Calculated properties

formula & symmetry & method & remark & net magnetization [μ_B/atom] \\
\hline
Tl2Nb4O11 & P21/m, monoclinic & r2SCAN meta-GGA & - & 0.00 \\
α-Na3SbS4 & - & r2SCAN meta-GGA & - & 0.00 \\
Mo32O47 & C2, monoclinic & r2SCAN+U & - & 0.00 \\
Al17Si2P17 & R3m & r2SCAN meta-GGA & - & 0.00 \\
TiW2Au & P42/mmc, tetragonal & r2SCAN meta-GGA & - & 0.00 \\
LiMg2InO4 & Cmmm, orthorhombic & r2SCAN+rVV10 & - & 0.00 \\
In3GaO6 & Pmmn, orthorhombic & r2SCAN meta-GGA & - & 0.00 \\
KCu3Zr2O6 & C2/m, monoclinic & r2SCAN meta-GGA & - & 0.00 \\
UHf3C4 & R-3m & r2SCAN meta-GGA & - & 0.00 \\
RbSc2ThTe2 & P4/mmm, tetragonal & r2SCAN meta-GGA & - & 0.00 \\
Bi5InO6(NO3)4F2 & P2, monoclinic & optB86b-vdW & - & 0.00 \\
AgMgZnF5 & C2/c & r2SCAN meta-GGA & - & 0.00 \\
Sr4La2Bi2Mg3NiTa4O24 & P-1, triclinic & r2SCAN meta-GGA & - & 0.00 \\
RbIn9As8Te2 & P-4m2 & r2SCAN+rVV10 & - & 0.00 \\
CoPt2 & P-3m1 & r2SCAN meta-GGA & the magnetic order is undecided & 0.88 \\
LiBiO2(OH)2 & C2/c, monoclinic & r2SCAN+D4 & - & 0.00 \\